Simulation summary

LaGaOSe2 (100) [Pca2_1, #29], terminated by a half-occupied layer of O over Ga
functional: DFT (r2SCAN)
calculated E_g,surf: 2.07 eV

Sr5(AsO4)3F [P63/m], (10-11) surface, ending in half a plane of O over Sr, O, half a plane of O and SrAsO
functional: DFT (r2SCAN)
calculated E_g,surf: 4.46 eV

magnesium cadmium oxide (Mg2CdO3) [P-3m1, #164], (10-11) slab, terminated by a half-occupied layer of Cd over O
functional: DFT (r2SCAN)
calculated E_g,surf: 2.03 eV

barium rhenium oxide (Ba2ReO5) [Pnma, #62], (101) slab, terminated by 2 O over Ba
functional: DFT (r2SCAN)
calculated E_g,surf: 0.00 eV